Within r2SCAN+rVV10, the reaction Ru(PhEt)(Et-chd) → C16H21Ru* + H* (by C-H scission, and then H2O leaves to the gas, taking the surface's OH with it; Ru(PhEt)(Et-chd) = (1-ethyl-1,4-cyclohexadiene)(ethylbenzene)ruthenium) on w-CoO(0001) with a bridging OH density of 5.7 × 10¹⁴ cm⁻² (Co native oxide model) (1.40 nm² surface unit cell) is found to have a H-O distance at the transition state (a bond that the reaction forms) of 1.25 Å, a C-Co distance at the transition state (a bond that the reaction forms) of 2.20 Å, a C-H distance at the transition state (a bond that the reaction breaks) of 1.46 Å and a lower bound on the transition state's imaginary frequency of 1236 cm-1. Within r2SCAN+rVV10, the reaction C6H15OSi* + H2O → C6H16OSi + OH* at a full inhibitor layer of butyl(dimethylamino)dimethylsilane (bound by SiMe2(nBu)(NMe2) + H* → SiC6H15* + C2H7N; 2.5 per nm²) on amorphous HfO2 with 6.7 OH per nm² (1.19 nm² cell) (remark: crowded by its periodic images; one patch of a glass that a learned potential made) is found to have a H-O distance at the transition state (a bond that the reaction forms) of 1.09 Å, a O-Hf distance at the transition state (a bond that the reaction forms) of 2.27 Å, a O-H distance at the transition state (a bond that the reaction breaks) of 1.37 Å, a O-Hf distance at the transition state (a bond that the reaction breaks) of 2.20 Å, a lower bound on the transition state's imaginary frequency of 234 cm-1 and a zero-point correction to the transition-state energy (relative to the separated reactants) of 0.02 eV. The reaction RuCpEt(CO)2 → C9H9O2Ru* + H* (by C-H scission; RuCpEt(CO)2 = dicarbonyl(cyclopentadienyl)(ethyl)ruthenium) on disordered RuO2 layer on Ru(0001), with 3.8 OH per nm² (a model of ruthenium's native oxide) (1.57 nm² cell) was studied in r2SCAN+rVV10 (remark: one patch of a glass that a learned potential made), where its H-O distance at the transition state (a bond that the reaction forms) equals 1.26 Å, its C-H distance at the transition state (a bond that the reaction breaks) equals 1.31 Å, its lower bound on the transition state's imaginary frequency equals 1223 cm-1 and its zero-point correction to the transition-state energy (relative to the separated reactants) equals -0.15 eV. Within r2SCAN+rVV10, the reaction Mo(C6H6)* + H2 → MoH(C6H6)* + H* (with that H on an atom that held the fragment) on amorphous TiO2 surface model with OH at 4.1 nm⁻² and a bound Mo(C6H6) species produced from Mo(C6H6)2 with loss of C6H6 (1.46 nm² surface unit cell) (remark: one patch of a glass that a learned potential made; the precursor's own reaction is doubtful; the reference surface relaxed to a lower form) is found to have a H-O distance at the transition state (a bond that the reaction forms) of 1.05 Å, a Mo-H distance at the transition state (a bond that the reaction forms) of 1.80 Å, a H-H distance at the transition state (a bond that the reaction breaks) of 1.37 Å and a lower bound on the transition state's imaginary frequency of 682 cm-1. Within r2SCAN+rVV10, the reaction Mo(CO)2(NO)* + H2 → MoH(CO)2(NO)* + H* (with that H on an atom that held the fragment) on methylated amorphous SiO2 (a model of SiOCH), with 2.8 Si-CH3 and 1.4 OH per nm², carrying the product of O-H* + Mo(MeCp)(CO)2(NO) → O-Mo(CO)2(NO)* + MeCpH (1.45 nm² cell) (remark: one patch of a glass that a learned potential made; the slab may have a lower form) is found to have a H-O distance at the transition state (a bond that the reaction forms) of 1.16 Å, a Mo-H distance at the transition state (a bond that the reaction forms) of 1.92 Å, a H-H distance at the transition state (a bond that the reaction breaks) of 1.11 Å and a lower bound on the transition state's imaginary frequency of 934 cm-1. The reaction MoOCl3* + H2 → MoHCl3(OH)* on amorphous MoO3 with 4.1 OH per nm² (a model of molybdenum's native oxide), carrying the product of MoOCl4 → MoOCl3* + Cl* (1.46 nm² surface unit cell) was studied in r2SCAN+rVV10 (remark: one patch of a glass that a learned potential made; the precursor's own reaction is doubtful), where its H-O distance at the transition state (a bond that the reaction forms) equals 1.26 Å, its Mo-H distance at the transition state (a bond that the reaction forms) equals 1.79 Å, its H-H distance at the transition state (a bond that the reaction breaks) equals 1.03 Å and its lower bound on the transition state's imaginary frequency equals 1635 cm-1. Within r2SCAN+rVV10, the reaction MoOF3* + H2 → MoHF3(OH)* on amorphous Al2O3 with 7.2 OH per nm², carrying the product of O-H* + MoOF4 → O-MoOF3* + HF (1.11 nm² surface unit cell) (remark: one patch of a glass that a learned potential made; the slab has a lower form) is found to have a H-O distance at the transition state (a bond that the reaction forms) of 1.24 Å, a Mo-H distance at the transition state (a bond that the reaction forms) of 1.83 Å, a H-H distance at the transition state (a bond that the reaction breaks) of 1.07 Å and a lower bound on the transition state's imaginary frequency of 1560 cm-1. The reaction Ru(CO)3(dmbd·H)* + H2 → RuH(CO)3(dmbd·H)* + H* (with that H on an atom that held the fragment) on TiN(111), with a full layer of O in the places of the next N, and H on one O in three, carrying the product of O-H* + Ru(dmbd)(CO)3 → O-Ru(CO)3(dmbd·H)* (0.93 nm² cell) was studied in r2SCAN+rVV10, where its H-O distance at the transition state (a bond that the reaction forms) equals 1.47 Å, its Ru-H distance at the transition state (a bond that the reaction forms) equals 1.80 Å, its H-H distance at the transition state (a bond that the reaction breaks) equals 0.88 Å and its lower bound on the transition state's imaginary frequency equals 515 cm-1. Within r2SCAN+rVV10, the reaction N-H* + Hf(MeCp)2Me(OMe) → N-Hf(MeCp)2Me* + MeOH (Hf(MeCp)2Me(OMe) = methoxo(methyl)bis(methylcyclopentadienyl)hafnium) on dimerized Si(100)-(2×1) slab bearing one NH2 per dimer along one side of the row and one H per dimer along the other (1.18 nm² surface unit cell) is found to have a H-O distance at the transition state (a bond that the reaction forms) of 1.09 Å, a Hf-N distance at the transition state (a bond that the reaction forms) of 2.33 Å, a N-H distance at the transition state (a bond that the reaction breaks) of 1.43 Å and a lower bound on the transition state's imaginary frequency of 332 cm-1. Within r2SCAN+rVV10, the reaction C4H7O2* + H2O → nPrCOOH + OH* at a full inhibitor layer of butanoic acid (bound by nPrCOOH → C4H7O2* + ½ H2; 6.3 per nm²) on clean Ru(0001) surface (1.57 nm² surface unit cell) (remark: the saddle may be that of another motion) is found to have a H-O distance at the transition state (a bond that the reaction forms) of 0.98 Å, a O-H distance at the transition state (a bond that the reaction breaks) of 2.88 Å, a O-Ru distance at the transition state (a bond that the reaction breaks, shorter of two) of 2.17 Å, a O-Ru distance at the transition state (a bond that the reaction breaks, longer of two) of 2.18 Å, a lower bound on the transition state's imaginary frequency of 115 cm-1 and a zero-point correction to the transition-state energy (relative to the separated reactants) of 0.10 eV. The reaction Mo(CO)2(NO)* + H2 → MoH(CO)2(NO)* + H* (with that H on an atom that held the fragment) on hydroxylated monoclinic ZrO2(-111), with 4.5 bridging OH per nm², carrying the product of O-H* + Mo(MeCp)(CO)2(NO) → O-Mo(CO)2(NO)* + MeCpH (1.33 nm² surface unit cell) was studied in r2SCAN+rVV10 (remark: the reference surface relaxed to a lower form), where its H-O distance at the transition state (a bond that the reaction forms) equals 1.46 Å, its Mo-H distance at the transition state (a bond that the reaction forms) equals 2.09 Å, its H-H distance at the transition state (a bond that the reaction breaks) equals 0.90 Å, its lower bound on the transition state's imaginary frequency equals 795 cm-1 and its zero-point correction to the transition-state energy (relative to the separated reactants) equals 0.12 eV. The reaction N-H* + Cu(hfac)2 → N-Cu(hfac)* + Hhfac (Cu(hfac)2 = bis(hexafluoroacetylacetonato)copper) on a-Si3N4 with 4.3 NH2/nm² and 4.3 NH/nm² (2.33 nm² surface unit cell) was studied in r2SCAN+rVV10 (remark: an unconfirmed saddle; one patch of a glass that a learned potential made; the saddle may be that of another motion; the slab has a lower form), where its H-O distance at the transition state (a bond that the reaction forms) equals 1.03 Å, its Cu-N distance at the transition state (a bond that the reaction forms) equals 1.82 Å, its N-H distance at the transition state (a bond that the reaction breaks) equals 1.67 Å, its Cu-O distance at the transition state (a bond that the reaction breaks, shorter of two) equals 2.52 Å, its Cu-O distance at the transition state (a bond that the reaction breaks, longer of two) equals 3.11 Å and its lower bound on the transition state's imaginary frequency equals 57 cm-1. The reaction Ru(EtCp)2 → C14H17Ru* + H* (by C-H scission, with the H going to the surface's O; Ru(EtCp)2 = bis(ethylcyclopentadienyl)ruthenium) on molybdenum (110) surface with an ordered (2×1) oxygen adlayer in three-fold hollows at half-monolayer coverage (1.12 nm² surface unit cell) was studied in r2SCAN+rVV10 (remark: crowded by its periodic images), where its H-O distance at the transition state (a bond that the reaction forms) equals 1.76 Å, its C-H distance at the transition state (a bond that the reaction breaks) equals 1.69 Å and its lower bound on the transition state's imaginary frequency equals 425 cm-1. The reaction Ge-H* + RuO4 → Ge-(RuO4·H)* on H-terminated Si0.5Ge0.5(100)-(2×1) (one H per dimer atom) (1.22 nm² surface unit cell) was studied in r2SCAN+rVV10 (remark: one random arrangement of the alloy), where its H-O distance at the transition state (a bond that the reaction forms) equals 1.74 Å, its O-Ge distance at the transition state (a bond that the reaction forms) equals 2.54 Å, its Ge-H distance at the transition state (a bond that the reaction breaks) equals 1.59 Å and its lower bound on the transition state's imaginary frequency equals 128 cm-1. The reaction O-H* + Hf(OtBu)4 → O-Hf(OtBu)3* + tBuOH (Hf(OtBu)4 = tetrakis(tert-butoxo)hafnium) on amorphous Si2N2O surface model with NH2, OH and NH groups at respective areal densities of 1.7, 3.4 and 3.4 nm⁻² (1.18 nm² surface unit cell) was studied in r2SCAN+rVV10 (remark: crowded by its periodic images; one patch of a glass that a learned potential made; the slab has a lower form), where its H-O distance at the transition state (a bond that the reaction forms) equals 1.22 Å, its Hf-O distance at the transition state (a bond that the reaction forms) equals 2.32 Å, its O-H distance at the transition state (a bond that the reaction breaks) equals 1.20 Å, its Hf-O distance at the transition state (a bond that the reaction breaks) equals 2.14 Å, its lower bound on the transition state's imaginary frequency equals 708 cm-1 and its zero-point correction to the transition-state energy (relative to the separated reactants) equals 0.01 eV. The reaction MoO2(acac)* + H2 → MoHO2* + Hacac on Cu2O(100) with 5.6 bridging OH per nm² (a model of copper's native oxide), carrying the product of O-H* + MoO2(acac)2 → O-MoO2(acac)* + Hacac (1.43 nm² surface unit cell) was studied in r2SCAN+rVV10 (remark: the precursor's own reaction is doubtful), where its H-O distance at the transition state (a bond that the reaction forms) equals 1.30 Å, its Mo-H distance at the transition state (a bond that the reaction forms) equals 1.91 Å, its H-H distance at the transition state (a bond that the reaction breaks) equals 0.94 Å, its Mo-O distance at the transition state (a bond that the reaction breaks, shorter of two) equals 2.05 Å, its Mo-O distance at the transition state (a bond that the reaction breaks, longer of two) equals 2.97 Å and its lower bound on the transition state's imaginary frequency equals 860 cm-1.